## SnSi$_2$Ge$_3$ in P3m1, Bi-for-Si substitution (site 2 of 2), on 1 of 8 sublattice sites
LAK results
density of electronic states g(E) within roughly 0.4 eV on either side of the Fermi level: 0.124 states/eV per atom

## Mg$_6$S$_5$Se in P3m1, neutral S vacancy (site 2 of 5), pure-element reservoirs, 36-atom supercell
PET-OMAD-S (machine-learned potential) results
E$_f$: 4.24 eV

## Ga$_4$BAs$_5$ in R3m
PET-OMat-S (machine-learned potential) results
atomic volume: 21.8 A^3/atom

## tetragonal zircon BiVO4 in I41/amd, (110) surface, 5.2 Å film
DFT-HSE06 results
electron affinity χ: 4.17 eV